According to r2SCAN+rVV10, tetragonal tantalum rhenium phosphide (Ta2ReP) [No. 121] has a volume of 15 Å3/atom.
According to r2SCAN+rVV10, trigonal thallium indium nitride (TlIn7N8) [No. 156] has a volume of 16 Å3/atom.
At the r2SCAN+rVV10 level, orthorhombic magnesium cadmium telluride (Mg19Cd5Te23) [No. 38] shows a volume of 33 Å3/atom.
At the r2SCAN+rVV10 level, orthorhombic Th-Ni compound ThNi3 [No. 63] shows a volume of 16 Å3/atom.